Simulation summary

SrCaAg6 in Pmm2
functional: DFT-r2SCAN
E_form: -0.2 eV atom⁻¹

C16H16CoN2O4 in P-1
functional: r2SCAN+rVV10
E_form: -0.3 eV atom⁻¹